{"compound": "Na2TiCrTe4", "space_group": "P2/m", "method": "DFT (PBEsol)", "remark": "doubtful", "average DOS within approximately ±0.2 eV of the Fermi level [states/eV per atom]": 0.424}
{"compound": "tetragonal AgBa2Sr2", "space_group": "No. 123", "method": "PET-OMat-S (machine-learned potential)", "min. optical phonon freq. at Γ (imag. as negative) [cm-1]": 29.63}